Calculated properties

At the PBEsol level, the Si monovacancy on the mixed Si–W termination of C11b WSi$_{2}$(103) (bulk-truncated surface) (remark: not checked against measurements; this ideal face wouldn't be stable in equilibrium; may not be converged with the cell's size) shows an effective formation energy at 300 °C relative to the stoichiometric bulk crystal of 1.45 eV.

At the PBEsol level, the Si adatom on the Si-terminated (001) surface of MnP-type PdSi (most stable bulk-truncated termination) (remark: not checked against measurements; a lower form of the defect may exist; may depend on the cell's size; may not be converged with the cell's size; this ideal face wouldn't be stable in equilibrium) shows an effective formation energy at 300 °C relative to the stoichiometric bulk crystal of -1.37 eV.